ScCu3Ga2 (P63/mmc), (10-10) surface, 7.2 Å film by SOGGA (remark: doubtful: it includes the strain energy of another functional's geometry) -> surface energy 1.7 J/m2
Au4Si (110) surface (I-42m, tetragonal), t_film = 12.0 Å by HSEsol (remark: doubtful: it includes the strain energy of another functional's geometry) -> surface energy 1.1 J/m2
Ga4N3As (010) surface (Cm, monoclinic), t_film = 8.4 Å by r2SCAN -> surface energy 0.6 J/m2
K3BP2 (110) surface (C2/c, monoclinic), t_film = 12.3 Å by r²SCAN+D3(BJ) (remark: doubtful: it includes the strain energy of another functional's geometry) -> surface energy 0.4 J/m2